Simulation summary

## amorphous InZnO_x (In/Zn = 5/1), O atom (bonded to 3 In and 1 Zn; to 2 In and 1 Zn without the defect; 3.33 Å from the defect) at interstitial H (charge -1; as a hydroxyl; nearest metals In at 2.4 Å, Zn at 2.5 Å, In at 2.7 Å, In at 2.9 Å and In at 2.9 Å)
DFT (r2SCAN) results
remark: not checked against measurements; a learned potential made the glass; it may ionize in a larger cell; metals trap two of the electrons, and in HSE06 such forms are almost never as stable as charge +1; without the cell's charged background, about 0.2 eV higher per unit of positive charge; with the core hole its sign may differ
initial-state O 1s binding-energy shift (relative to its element's mean in the defect-free film): -0.35 eV
initial-state O 1s binding-energy shift (relative to the same atom without the defect): -0.22 eV

## amorphous InZnO_x (In/Zn = 1/5), O atom (bonded to 2 In and 3 Zn; 3.85 Å from the defect) at an O vacancy holding one H (charge +1; as H on metal; the missing O was bonded to 2 In and 2 Zn; nearest metals Zn at 1.9 Å, In at 2.2 Å, In at 2.4 Å, Zn at 2.7 Å and Zn at 3.6 Å)
DFT (r2SCAN) results
remark: not checked against measurements; a learned potential made the glass; without the cell's charged background, about 0.2 eV higher per unit of positive charge; with the core hole its sign may differ
initial-state O 1s binding-energy shift (relative to its element's mean in the defect-free film): 0.27 eV
initial-state O 1s binding-energy shift (relative to the same atom without the defect): -0.04 eV

## amorphous InGaO_x (In/Ga = 1/2), O atom (bonded to 3 Ga; 3.31 Å from the defect) at an O vacancy holding two H (charge +2; as one H on metal and a hydroxyl; the missing O was bonded to 2 In and 1 Ga; nearest metals Ga at 1.9 Å, In at 2.3 Å, In at 2.4 Å, In at 3.4 Å and Ga at 3.5 Å)
DFT (r2SCAN) results
remark: not checked against measurements; a learned potential made the glass; includes a lasting rearrangement of the glass; without the cell's charged background, about 0.2 eV higher per unit of positive charge; with the core hole its sign may differ
initial-state O 1s binding-energy shift (relative to its element's mean in the defect-free film): -0.28 eV
initial-state O 1s binding-energy shift (relative to the same atom without the defect): -0.05 eV

## amorphous InGaO_x (In/Ga = 1/5), O vacancy (charge +2)
DFT (r2SCAN) results
remark: not checked against measurements; a learned potential made the glass; without the cell's charged background, about 0.2 eV higher per unit of positive charge; with the core hole its sign may differ; some sites aren't minima in HSE06; most sites include a lasting rearrangement of the glass
initial-state O 1s binding-energy shift (averaged over the O within 4 Å of the defect, relative to the same atoms without it, mean over 38 sites): 0.18 eV
initial-state O 1s binding-energy shift (averaged over the O within 4 Å of the defect, relative to the same atoms without it, lowest of 38 sites): -0.39 eV
initial-state O 1s binding-energy shift (averaged over the O within 4 Å of the defect, relative to the same atoms without it, highest of 38 sites): 0.49 eV